First-principles data

Calculations on La3As2Te [P-3m1] with r2SCAN+rVV10 yield a product of resistivity and electron mean free path along the least favourable axis of 71.4 ×10⁻¹⁶ Ω m².